Calculated properties

According to r²SCAN, a Zn atom (neighbours O at 1.85, 1.93, 2.00 and 2.11 Å; nearest metal Ga at 2.74 Å; 2.32 Å from the defect) at interstitial H (charge +1; as a hydroxyl; nearest metals Zn at 2.3 Å, In at 2.5 Å, In at 2.6 Å, Ga at 2.8 Å and Zn at 3.0 Å) in amorphous InGaZnO4 (remark: such values missed their lab check; a learned potential made the glass; the sign means little, as η is near 1) has a ⁶⁷Zn NMR quadrupolar coupling parameter C_Q of 31.7 MHz and an electric-field-gradient (EFG) asymmetry η of 0.97.